Computed values

zinc metastannate (ZnSnO3) (space group P2/c), (001)-plane biaxial strain: -2% / MACE-MPA-0+D3(BJ) (machine-learned potential) / frequency of the lowest Γ-point optical mode (negative values denote imaginary frequencies): 37.75 cm⁻¹
BaPbF4 (space group P4/nmm) / PET-MAD-S 1.6+D3(BJ) (machine-learned potential) / frequency of the lowest Γ-point optical mode (negative values denote imaginary frequencies): 30.14 cm⁻¹
Co6TiGe3Si3 (space group P-6m2) / MS2 (remark: doubtful: it includes the strain energy of another functional's geometry) / formation enthalpy: -0.44 eV per atom
CuAgSc2Cl8 (space group P-4) / r2SCAN+rVV10 / calculated Eg (direct): 2.583 eV
CuAu-ordered Ga2AsP (space group P-4m2) / PET-OMat-S (machine-learned potential) / volume: 22.3 A^3/atom
In2TeS (space group Fmmm), (010)-plane biaxial strain: +3% / r²SCAN / volume: 31.4 A^3/atom
RuHfSr2O6 (space group C2/m) / LDA / electronic density of states near the Fermi level (within about 0.2 eV): 0.307 states/eV per atom / spin polarization near the Fermi level: -80.28 % / highest spin magnetic moment among all atomic sites: 1.361 μB
ScIr6AsP3 (space group P-6) / MACE-MPA-0 (machine-learned potential) / frequency of the lowest Γ-point optical mode (negative values denote imaginary frequencies): 21.15 cm⁻¹